Calculated properties

DFT-r2SCAN gives a Zn atom (bonded to 4 O at 1.90 to 2.06 Å) in amorphous GaZnO_x (Ga/Zn = 1/1) (defect-free, melt-quenched sample 8) (remark: such values missed their lab check; a learned potential made the glass) a ⁶⁷Zn quadrupole coupling constant (C_Q) of 24.9 MHz and a η (EFG) of 0.23.